Calculated properties

Crystal & Symmetry & Case & Theory & Remark & Mean electron mass [electron masses] \\
\hline
KGeP & R3m & - & TPSS & - & 0.31 \\
C20Cl14N4 & P-1 & at 3 GPa & r2SCAN+D3(BJ) & - & 1.69 \\
C22H12S2 & P21 & - & rVV10 & - & 1.90 \\
ZrSnPtS₆ & P3m1, no. 156 & +1% biaxial (0001) strain at constant perpendicular cell length & r2SCAN+D3(BJ) & - & 0.60 \\
BaGdO₆I & P312, no. 149 & - & DFT (PBEsol) & - & 0.57 \\
C3H9ClSi & P21/m & at 2 GPa & HSE06+D3 & doubtful & 0.58 \\
LiMgAsO4 & I-4 & - & TM & - & 0.48 \\
Cs2NaSbClF5 & I4mm & - & mBJ & - & 4.28 \\